Computed values

Task: estimate the GFN1-xTB (tight binding) result for V4C3Si (space group #194).
Answer: Hill-averaged shear modulus GH 68.67 GPa, Young's modulus (Voigt–Reuss–Hill average) 180.2 GPa, C11 245.6 GPa, C12 97.81 GPa, C13 125.0 GPa and C33 255.7 GPa

Q: What does MACE-MPA-0 (machine-learned potential) give for Ti2Ru6C (space group #225)?
A: The Hill-averaged shear modulus GH is 77.53 GPa, the Young's modulus (Voigt–Reuss–Hill average) is 211.5 GPa, the C11 is 343.6 GPa, the C12 is 216.4 GPa, the C44 is 88.49 GPa and the maximum phonon frequency at Γ (simulation cell) is 599.0 cm⁻¹.